Computed values

crystal & case & method & remark & result \\
\hline
α-cristobalite SiO2(101) with 4.9 single silanols per nm² & band of the O-H stretch of OH bonded to Si (2 modes per cell) at the reacting site after the step O-Hf(C5H5)2Cl* + H2O → O-Hf(C5H5)2(OH)* + HCl (earlier: HfCp2Cl2 binds at O-H and loses Cl as HCl), 1.6 nm² cell & DFT-PBEsol & such values missed their lab check in r2SCAN+rVV10; another conformer than in r2SCAN+rVV10; the product may have lower forms & intensity-weighted band centre (harmonic) 3714 cm⁻¹ \\
SiHF₃/ZrSi₂(021) (c < a < b setting, Si-terminated) & - & r2SCAN+rVV10//rev-vdW-DF2 & the same calculation in rev-vdW-DF2 missed its lab check & adsorbate binding energy (negative = attractive) -0.25 eV; ΔE_f (vs. HF(g), SiH₄(g), H₂(g)) -4.40 eV \\